{"compound": "indium gallium oxide (amorphous, 1 In per 2 Ga)", "system": "Ga atom (with a share of the trapped electrons; neighbours O at 1.84, 1.89 and 1.94 Å; nearest metal In at 2.55 Å; 1.39 Å from the defect) at an O vacancy (charge 0; the missing O was bonded to 2 In and 1 Ga; nearest metals Ga at 1.4 Å, In at 2.1 Å, In at 2.5 Å, Ga at 2.9 Å and Ga at 3.3 Å)", "method": "LAK on r2SCAN geometries", "remark": "such values missed their lab check; a learned potential made the glass", "⁷¹Ga quadrupole coupling constant (C_Q) [MHz]": -20.2, "η (EFG)": 0.22}
{"compound": "gaseous RhI4", "system": "name: rhodium tetraiodide", "method": "G0W0@ωB97X-D3(BJ)//ωB97X-D3(BJ)", "remark": "not checked against measurements", "vertical ionization energy from occupied level 13 (counted from the HOMO, degenerate levels as one) [eV]": 10.8, "vertical ionization energy from occupied level 14 (counted from the HOMO, degenerate levels as one) [eV]": 11.1, "vertical ionization energy from occupied level 15 (counted from the HOMO, degenerate levels as one) [eV]": 11.8, "vertical ionization energy from occupied level 16 (counted from the HOMO, degenerate levels as one) [eV]": 12.1, "vertical ionization energy from occupied level 17 (counted from the HOMO, degenerate levels as one) [eV]": 12.2, "vertical ionization energy from occupied level 18 (counted from the HOMO, degenerate levels as one) [eV]": 12.3}